Computed values

m-phase (P21/c) HfO2(001) capacitor with Ir(110) top and bottom electrodes shorted together, 8 cation planes thick, clamped to the polar phase's lattice, twofold axis a along the polar phase's long axis, fcc Ir strained to fit the film, abrupt single-domain model, at the narrower of its two interfaces / r2SCAN+rVV10 (remark: not checked against measurements) / 2D density of O(film)···Ir(electrode) close contacts: 6.4 per nm² / d_min(O_film–Ir_electrode): 1.93 Å / average O–Ir contact length (O in the film, Ir in the electrode): 2.02 Å / 2D density of Hf(film)···Ir(electrode) close contacts: 21.7 per nm² / d_min(Hf_film–Ir_electrode): 2.84 Å / average Hf–Ir contact length (Hf in the film, Ir in the electrode): 3.28 Å
a shorted capacitor of tetragonal (P42/nmc) ZrO2 (100) between O-ended IrO2(100) electrodes, 8 cation planes thick, clamped to the polar phase's lattice, pseudocubic indices, fourfold axis in the plane along the polar phase's long axis, rutile IrO2 strained to fit the film, single domain, at the narrower of its two interfaces / r2SCAN+rVV10 (remark: not checked against measurements; the film reconstructed here) / 2D density of O(film)···Ir(electrode) close contacts: 7.5 per nm² / d_min(O_film–Ir_electrode): 1.96 Å / average O–Ir contact length (O in the film, Ir in the electrode): 1.99 Å / 2D density of Zr(film)···O(electrode) close contacts: 10.0 per nm² / d_min(Zr_film–O_electrode): 2.06 Å / average Zr–O contact length (Zr in the film, O in the electrode): 2.28 Å